VNO2F6 (space group Cmmm, #65)
functional: r2SCAN-L
calculated smallest valence-to-conduction band gap at the same k-point: 3.321 eV

Hg4Zn2S3Te3 (space group P3m1, #156), at 4.5 GPa
functional: B3LYP
calculated smallest valence-to-conduction band gap at the same k-point: 0.597 eV

CsO2Cl (space group Cmcm, #63), +1.5% biaxial strain in the (100) plane
functional: hybrid DFT (HSE06)
calculated smallest valence-to-conduction band gap at the same k-point: 4.492 eV
harmonic average of the effective mass of holes over crystal directions: 2.309 m_0
total energy per atom referenced to zero strain: 0.313 meV/atom
average in-plane stress (tensile positive): 0.244 GPa

CoRh3Sb4S4 (space group R3, #146)
functional: DFT (LDA)
calculated smallest valence-to-conduction band gap at the same k-point: 1.051 eV

MgHg4Zn2Se7 (space group Imm2)
functional: hybrid DFT (HSE06)
calculated smallest valence-to-conduction band gap at the same k-point: 0.747 eV

SrNiSO6 (space group P312), +1% biaxial strain in the (0001) plane
functional: hybrid DFT (HSE06)
calculated smallest valence-to-conduction band gap at the same k-point: 3.017 eV
harmonic average of the effective mass of holes over crystal directions: 3.054 m_0
total energy per atom referenced to zero strain: 2.259 meV/atom
average in-plane stress (tensile positive): 3.458 GPa

InGeS3 (space group C2/m, #12)
functional: GW (G0W0 from HSE06)
calculated smallest valence-to-conduction band gap at the same k-point: 2.421 eV

AgVO3 (space group R-3, #148)
functional: DFT (r2SCAN)
calculated smallest valence-to-conduction band gap at the same k-point: 1.683 eV